{"formula": "single Cu adatom at an A-type step on Cu(111) with Al in every other edge site", "xc": "transition-state theory on RPBE with r2SCAN+rVV10's prefactor", "remark": "the same calculation in r2SCAN+rVV10 missed its lab check on barriers; the added element's arrangement is assumed", "Γ_edge per path for hops along the step foot at 25 °C [s⁻¹]": 2.3e+06, "Γ_edge per path for hops along the step foot at 100 °C [s⁻¹]": 4.1e+07, "Γ_edge per path for hops along the step foot at 250 °C [s⁻¹]": 1.1e+09, "Γ_edge per path for hops along the step foot at 400 °C [s⁻¹]": 6.8e+09}